Computed values

cubic LiHfCoGe (F$\bar{4}$3m) | MACE-MPA-0 (machine-learned potential) | bulk modulus B: 160 GPa
tetragonal HfAgSi$_{2}$ (P4/nmm) | HSE06 | bulk modulus B: 129 GPa
Co3Ag2Cu2 (I4mm) | SevenNet-l3i5 (machine-learned potential) | bulk modulus B: 146 GPa
Pb3Sn2BeTe6 (C2/m) | MACE-MPA-0 (machine-learned potential) | bulk modulus B: 24 GPa
C12H4F4At2O2 (P-1) | PET-MAD-S 1.6+D3(BJ) (machine-learned potential) | bulk modulus B: 13 GPa
rhombohedral Ti$_{3}$FeTe$_{6}$ (R$\bar{3}$) | GGA-PBEsol | bulk modulus B: 70 GPa
tetragonal Pt$_{8}$Li (I4/mmm) | GGA-PBEsol | bulk modulus B: 254 GPa
Co4NiCu (P-6) | LDA | bulk modulus B: 252 GPa